[vdW-DF3-opt2] Ga2TaTi3C2 in No. 156, substitutional chlorine impurity at the carbon site (next to 6 Ti), site fraction 1/8: density of electronic states g(E) within roughly 0.4 eV on either side of the Fermi level = 0.399 states/eV per atom
[DFT (PBEsol)] AgAu3La2Si4 in No. 115, neutral oxygen interstitial, supercell of 30 atoms: density of electronic states g(E) within roughly 0.4 eV on either side of the Fermi level = 0.328 states/eV per atom
[hybrid DFT (HSE06)] Al6Ti7 in No. 166, neutral titanium-site vacancy (16-fold site), supercell of 52 atoms: density of electronic states g(E) within roughly 0.4 eV on either side of the Fermi level = 0.469 states/eV per atom
[LAK] Al2Fe in No. 227: density of electronic states g(E) within roughly 0.4 eV on either side of the Fermi level = 0.580 states/eV per atom